{"compound": "clean MgO(100)", "system": "surface Mg atom (bonded to 5 O; 2.2 Å below the adsorbate-free surface's top heavy atom) beside intact adsorbed Si2Cl6, adsorbate coverage of 0.71 per nm²", "method": "PBEsol ΔSCF on r2SCAN+rVV10 geometries", "remark": "its lab check passed, but had no case like this; a bond of the surface opens", "core-level Mg 2p3/2 binding-energy shift (relative to the substrate's own line) [eV]": 0.44}